First-principles data

BaGa<sub>2</sub>Se<sub>4</sub> (Cccm) by LDA => hole effective mass m<sub>h</sub>* harmonically averaged over directions 0.584 m_0
Sr<sub>2</sub>UCu<sub>2</sub>S<sub>5</sub> (C2/m), (010) surface plane, 7.8-Å-thick slab by HSE06 => conduction band minimum below the vacuum level 3.74 eV
PtAl5 (I4/mcm), Au substituting for Pt, 1 in 4 by HSE06 (remark: doubtful) => density of electronic states g(E) within roughly 0.4 eV on either side of the Fermi level 0.196 states/eV per atom
SrCa<sub>3</sub>Zn (Cm), (010) surface plane, 4.1-Å-thick slab by AM05 (remark: doubtful) => density of electronic states g(E) within roughly 0.2 eV on either side of the Fermi level 0.744 states/eV per atom
CsScHgF6 (P312) by GW (G₀W₀@r2SCAN) => theoretical largest E<sub>g</sub> near the Fermi energy 6.976 eV, theoretical occupied-unoccupied gap 6.976 eV
Ru5Pt (P-62m) by WC => density of electronic states g(E) within roughly 0.4 eV on either side of the Fermi level 0.938 states/eV per atom
Sr5AgZn4 (P4/mmm), (110) surface, 8.1 Å film by r²SCAN => work function Φ 2.71 eV
In<sub>4</sub>Ga<sub>2</sub>N<sub>5</sub>As (P1) by BEEF-vdW => density of electronic states g(E) within roughly 0.4 eV on either side of the Fermi level 0.081 states/eV per atom
CsCdZn3As3 (Pmm2), neutral Zn interstitial, 32-atom cell by LDA => largest local magnetic moment (spin contribution) 0.000 Bohr magnetons
SrYIr<sub>4</sub> (F-43m) by PBEsol+SOC => density of electronic states g(E) within roughly 0.4 eV on either side of the Fermi level 0.824 states/eV per atom
Ta<sub>4</sub>Mo, (001) film, slab thickness ca. 8 Å, Miller indices {100} in the underlying cubic lattice, Zr substitution at the outermost Ta positions by HSE06 => theoretical E<sub>g</sub> 0.00 eV
InAlCl6 (C2) by rVV10 (remark: without LO-TO splitting) => ω<sub>max</sub>(Γ) 349 cm⁻¹
tetragonal YC2 (I4/mmm), Br substituting for C, 1 in 16 by PBEsol => density of electronic states g(E) within roughly 0.4 eV on either side of the Fermi level 0.260 states/eV per atom
K<sub>6</sub>CuSi<sub>2</sub>O<sub>8</sub> (P-1), F<sub>O</sub> defect (site 4 of 4), 1/16 substitution by r²SCAN => substitution energy E<sub>sub</sub> -0.60 eV
V<sub>2</sub>NiAu (P4/mmm), neutral v<sub>Au</sub> defect, 32-atom host supercell by PBEsol => density of electronic states g(E) within roughly 0.4 eV on either side of the Fermi level 1.070 states/eV per atom
ZrTaCo<sub>2</sub>Ni<sub>2</sub> (Imm2) by HSE06 (remark: doubtful: it includes the strain energy of another functional's geometry) => formation energy 0.05 eV per atom